DFT results

amorphous SiO2 with 4.1×10¹⁴ OH/cm², reaction [C2H5O]* + MoO2Cl2 → Cl* + [C2H5O]MoO2Cl at a full inhibitor layer of ethanol (bound by EtOH + OH* → C2H5O* + H2O; 3.4 per nm²), less one molecule per cell,, 1.45 nm² cell by HSE06-D3(BJ)//r2SCAN+rVV10 (remark: not checked against measurements; one patch of a glass that a learned potential made; the slab has a lower form) → transition-state energy relative to the separated reactants 0.57 eV, activation barrier from the adsorbed state 1.31 eV, ΔE, separated reactants → adsorbed products -0.03 eV, E(separated products) − E(separated reactants) 0.46 eV
clean Ru(0001), reaction Hf(NMe2)4 → Hf(NMe2)3* + NMe2* (Hf(NMe2)4 = tetrakis(dimethylamido)hafnium) at a full inhibitor layer of acetylacetone (enol) (bound by Hacac → C5H7O2* + ½ H2; 2.5 per nm²), 1.57 nm² cell by optB88-vdW//r2SCAN+rVV10 (remark: not checked against measurements; from a constrained structure, not a true saddle; the inhibitors move aside, over an unknown barrier) → transition-state energy relative to the separated reactants 0.48 eV, activation barrier from the adsorbed state 1.65 eV, shift of the transition-state energy by the inhibitor, inhibited less uninhibited surface, each at its best site 3.04 eV
amorphous HfO2 with 6.7×10¹⁴ OH/cm², reaction O-H* + Hf(MeCp)2Me(OMe) → O-Hf(MeCp)2Me* + MeOH (Hf(MeCp)2Me(OMe) = methoxo(methyl)bis(methylcyclopentadienyl)hafnium) at a full inhibitor layer of (dimethylamino)trimethylsilane (bound by SiMe3(NMe2) + H* → SiC3H9* + C2H7N; 2.5 per nm²), less one molecule per cell,, 1.19 nm² cell by r2SCAN+rVV10 (remark: not checked against measurements; one patch of a glass that a learned potential made) → transition-state energy relative to the separated reactants 0.42 eV, activation barrier from the adsorbed state 1.55 eV, shift of the transition-state energy by the inhibitor, inhibited less uninhibited surface, each at its best site 1.13 eV, ΔE, separated reactants → adsorbed products -0.72 eV, E(separated products) − E(separated reactants) 0.21 eV
TiN (100), bare, reaction [C2H3O2]* + Mo(cht)(CO)3 → [C2H3O2]Mo(cht)(CO)2* + CO (Mo(cht)(CO)3 = tricarbonyl(cycloheptatriene)molybdenum) at a full inhibitor layer of acetic acid (bound by AcOH → C2H3O2* + ½ H2; 5.6 per nm²), 1.78 nm² cell by optB88-vdW//r2SCAN+rVV10 (remark: not checked against measurements; from a constrained structure, not a true saddle) → transition-state energy relative to the separated reactants 3.81 eV, activation barrier from the adsorbed state 4.56 eV
clean Cu(111), reaction Hf(NMe2)4 → C8H23HfN4* + H* (by C-H scission; Hf(NMe2)4 = tetrakis(dimethylamido)hafnium) at a full inhibitor layer of methanethiol (bound by MeSH → CH3S* + ½ H2; 6.1 per nm²), 1.48 nm² cell by r2SCAN+rVV10 (remark: not checked against measurements; an unconfirmed saddle; the inhibitors move aside, over an unknown barrier) → transition-state energy relative to the separated reactants 1.25 eV, activation barrier from the adsorbed state 1.92 eV
amorphous Al2O3 with 7.2×10¹⁴ OH/cm², reaction O-[C4H12NSi]* + MoOCl4 → O-MoCl4(O[C4H12NSi])* at a full inhibitor layer of bis(dimethylamino)dimethylsilane (bound by SiMe2(NMe2)2 + H* → SiC4H12N* + C2H7N; 1.8 per nm²), 1.11 nm² cell by optB88-vdW//r2SCAN+rVV10 (remark: not checked against measurements; from a constrained structure, not a true saddle; one patch of a glass that a learned potential made; the slab has a lower form) → transition-state energy relative to the separated reactants 0.54 eV, activation barrier from the adsorbed state 1.45 eV
clean W(110), reaction Mo(NMe2)4 → C8H23MoN4* + H* (by C-H scission; Mo(NMe2)4 = tetrakis(dimethylamido)molybdenum) at a full inhibitor layer of butanethiol (bound by BuSH → C4H9* + S* + ½ H2; 2.7 per nm²), less one molecule per cell,, 1.48 nm² cell by rev-vdW-DF2//r2SCAN+rVV10 (remark: not checked against measurements; an unconfirmed saddle) → transition-state energy relative to the separated reactants -0.42 eV, shift of the transition-state energy by the inhibitor, inhibited less uninhibited surface, each at its best site 3.40 eV
amorphous Si3N4 surface with 4.3 NH2 nm⁻² and 4.3 NH nm⁻², reaction N-H* + RuCp2 → N-Ru(C5H5)* + CpH (RuCp2 = bis(cyclopentadienyl)ruthenium) at a full inhibitor layer of acetylacetone (enol) (bound by Hacac + NH2* → C5H7O2* + NH3; 3.4 per nm²), less one molecule per cell,, 1.16 nm² cell by HSE06-D3(BJ)//r2SCAN+rVV10 (remark: not checked against measurements; its edge-sharing tetrahedra may be unusually reactive; one patch of a glass that a learned potential made; the slab has a lower form) → transition-state energy relative to the separated reactants 3.34 eV, activation barrier from the adsorbed state 4.08 eV, shift of the transition-state energy by the inhibitor, inhibited less uninhibited surface, each at its best site 1.48 eV, ΔE, separated reactants → adsorbed products 2.61 eV, E(separated products) − E(separated reactants) 2.70 eV
amorphous Ta2O5 with 4.7×10¹⁴ OH/cm², reaction Hf(NMe2)4 → HfC8H24N4(H2)* (in which the surface's O-H bond parts, with what it took from the surface in brackets; Hf(NMe2)4 = tetrakis(dimethylamido)hafnium) at a full inhibitor layer of bis(dimethylamino)dimethylsilane (bound by SiMe2(NMe2)2 + H* → SiC4H12N* + C2H7N; 3.1 per nm²), less one molecule per cell,, 1.27 nm² cell by optB88-vdW//r2SCAN+rVV10 (remark: not checked against measurements; a lower path may exist; from a constrained structure, not a true saddle; one patch of a glass that a learned potential made; the slab has a lower form) → transition-state energy relative to the separated reactants -0.33 eV, activation barrier from the adsorbed state 0.78 eV
amorphous-phase MgAl2O4, reaction Mg-O + H2O → Mg-OH + H-O of one molecule with one Mg-O bond, mean over 3 typical bonds by rev-vdW-DF2 on r2SCAN+rVV10 geometries (remark: barely checked against measurements; a learned potential made the glass; probably about 0.2 eV too low, to judge by coupled cluster on molecules; the search is unsure in glasses with a metal; at some sites the attacked bond doesn't fully break) → E(TS) − E(free molecule) − E(empty glass) 1.38 eV
a-SiO_x with x = 1.5 (simulation cell: Si44O66), reaction Si-Si + H2O → Si-OH + H-Si of one molecule with one Si-Si bond, at one 2.31 Å bond picked as typical, with the attacked Si bonded to 1 O and 3 Si, and the leaving Si to 3 O and 1 Si at angles of 105°, 111° and 116° to the bond by PBE0-D3(BJ) on r2SCAN+rVV10 geometries (remark: barely checked against measurements; the glass is a bond-switching model; other bonds change too; probably about 0.2 eV too low, to judge by coupled cluster on molecules) → E(TS) − E(free molecule) − E(empty glass) 2.05 eV, barrier to reaction from the molecule's energetically most favourable state beside the bond 2.59 eV
hydrogenated amorphous silicon carbonitride (SiCN:H) with 39% H (modelled as Si36N22C28H54), reaction Si-H + H2 → Si-H + H2 of one molecule with one Si-H bond, at one 1.48 Å bond picked for a low transition state, with the attacked Si bonded to 1 H and 3 C, and the leaving H to 1 Si by r2SCAN on r2SCAN+rVV10 geometries (remark: barely checked against measurements; the glass is a bond-switching model; other bonds change too; probably about 0.2 eV too low, to judge by coupled cluster on molecules; the highest of 2 saddles) → E(TS) − E(free molecule) − E(empty glass) 1.90 eV, barrier to reaction from the molecule's energetically most favourable state beside the bond 1.61 eV
clean Mo(110), reaction OctPO3H2 → C8H18O3P* + H* (by C-H scission; OctPO3H2 = octylphosphonic acid), 1.54 nm² cell by optB88-vdW//r2SCAN+rVV10 (remark: r2SCAN+rVV10 missed its lab check on barriers) → transition-state energy relative to the separated reactants -1.45 eV